Computed values

[DFT-PBEsol] MgO2Sn, 2D form, on the lattice of SnCdO2 (remark: doubtful): ionization potential = 4.25 eV